third intermediate in the aqueous cleavage of the Si-O bond of SiF3-OSO2OH (a cluster model of SiO2 in sulfuric acid) by water (helped by H3PO4), 3 further explicit waters, etchant at 1 mol/L, associative path; at this point: adduct; ωB97M-V/SMD//B3LYP-D4; Wiberg bond index of the Si–O bond to the leaving group 0.42; central Si atomic charge (IAO) 1.95 e; IAO atomic charge on the departing O atom -0.93 e
transition state 2 for aqueous-phase rupture of the Si–O bond by HF plus H3O⁺ in a Si(OSiH3)(OH)F-OSiH3 cluster representing SiO2, 3 further explicit waters, etchant at 1 mol/L, its parts already together, associative path; at this point: H transfer; ωB97M-V/SMD//B3LYP-D4; Wiberg bond index of the Si–O bond to the leaving group 0.47; central Si atomic charge (IAO) 1.97 e; IAO atomic charge on the departing O atom -0.92 e